## a-InGaZnO₄ model prepared by cooling at 3 K/ps, In atom (neighbours O at 2.15, 2.16, 2.19, 2.19, 2.26 and 2.35 Å; nearest metal In at 3.30 Å; 4.85 Å from the defect) at an O vacancy (charge +1; the missing O was bonded to 1 In, 1 Ga and 2 Zn; nearest metals In at 1.7 Å, Ga at 2.0 Å, Zn at 2.3 Å, Zn at 2.6 Å and Ga at 3.5 Å)
r²SCAN results
remark: not checked against measurements; a learned potential made the glass; this method's Ga and In couplings were 30 to 70% too small in two measured radicals; the isotropic part lacks core polarization; this form is never the stable one in HSE06
¹¹⁵In Fermi contact hyperfine coupling: 57.8 MHz
principal value of A(¹¹⁵In) with the smallest magnitude: 57.2 MHz
¹¹⁵In hyperfine interaction along the principal axis of second-strongest coupling: 57.2 MHz
principal ¹¹⁵In hyperfine coupling constant of greatest magnitude: 58.9 MHz